First-principles data

Compound & System & Theory & Remark & Result \\
\hline
O vacancy near the interface of SiO$_2$ on the polar faces of GaN & 0.7 Å deep in a-SiO$_2$ on Ga-face GaN (0001), interface 1 & TASK & one site in one model; the same calculation in HSE06 missed its lab check & +2/0 trap level above the GaN valence band edge 1.30 eV; 0/-1 trap level above the GaN valence band edge 2.76 eV \\
Al$_2$O$_3$/GaN(0001) interface with a nearby oxygen vacancy & 3.1 Å deep in a-Al$_2$O$_3$ on Ga-face GaN (0001), interface 1, 3 Al neighbours & TASK & one site in one model; a metastable level in HSE06; the same calculation in HSE06 missed its lab check & +1/0 trap level above the GaN valence band edge 2.20 eV \\
interstitial H near the interface of Si3N4 on the polar faces of GaN & 5.4 Å into the GaN from interface 2, the N face, (000-1), of GaN against Si3N4, bonded to 1 Ga + 1 N at charge +1, bonded to 3 Ga at charge -1 & HISS & one site in one model; a metastable level in HSE06; the H stays a proton, with its electrons on the stack's own atoms; the same calculation in HSE06 missed its lab check & +1/0 trap level above the GaN valence band edge 3.95 eV; 0/-1 trap level above the GaN valence band edge 2.44 eV \\
interstitial H near the pseudomorphic Al$_{0.25}$Ga$_{0.75}$N/GaN(0001) interface & 2.7 Å into the GaN from interface 1, the Ga face, (0001), of GaN against Al0.25Ga0.75N, bonded to 1 Ga + 1 N at charge +1, bonded to 3 Ga at charge -1 & TASK & one site in one model; the same calculation in HSE06 missed its lab check & +1/-1 trap level above the GaN valence band edge 2.42 eV \\
N dangling bond (backed by three Ga) with added H near the interface of Al2SiO5 on GaN(0001) & 1.2 Å inside GaN from interface 2, Al$_2$SiO$_5$/GaN on the (000-1) N face & r²SCAN & one site in one model; a lower structure may be missing; the same calculation in HSE06 missed its lab check & +1/0 trap level above the GaN valence band edge 0.30 eV \\